Simulation summary

Calculations on CaSrHf2O6 (P4/mmm) with PBEsol yield an electron effective mass of 0.47 m₀.

Calculations on Ga₂AlAs₃ (#44) with PBEsol yield an electron effective mass of 0.06 m₀.

With rSCAN, we obtain for an atomically thin sheet of Bi₂Sb₄Te₉ (-1% biaxial strain in its plane) an electron effective mass of 0.11 m₀.

Calculations on NaLiNb₂O₆ (#146) (+1% biaxial strain in the (0001) plane) with PBE yield an electron effective mass of 1.16 m₀.

Calculations on a sheet of WMoTe4 (+2% biaxial strain in its plane) with PBEsol yield an electron effective mass of 0.37 m₀.

With PBE, we obtain for LiInBr2 (P4/mmm) an electron effective mass of 0.33 m₀.

Calculations on MoWSSe3 (P3m1) with LDA (remark: doubtful) yield an electron effective mass of 0.57 m₀.

With r2SCAN, we obtain for GaAlP₂ (#26) an electron effective mass of 0.31 m₀.

Calculations on RbAgAu₆S₄ (#8) with PBEsol (remark: doubtful) yield an electron effective mass of 1.08 m₀.

With PBEsol, we obtain for Sn₉Si₃O₁₆ (#21) (remark: doubtful) an electron effective mass of 0.47 m₀.

Calculations on WMo₃Te₈ (#44) (at 1.5 GPa) with rev-vdW-DF2 (remark: doubtful) yield an electron effective mass of 0.45 m₀.

Calculations on AgTaO3 (R-3c) (+0.75% uniaxial strain along [0001]) with LDA yield an electron effective mass of 0.44 m₀.

With TPSS, we obtain for Cd4HfSnO8 (P2/m) (at 2.5 GPa) an electron effective mass of 0.19 m₀.

With PBEsol, we obtain for YSc₂AlN₄ (#12) (remark: doubtful: the gap is so narrow that the bands may be inverted) an electron effective mass of 0.26 m₀.

Calculations on ferroelectric LiTaO3 (R3c) (+2.4% biaxial strain in the (11-20) plane, other dimensions held) with PBEsol yield an electron effective mass of 0.82 m₀.

Calculations on Zn₂YNbO₆ (#9) with PBE (remark: doubtful) yield an electron effective mass of 3.91 m₀.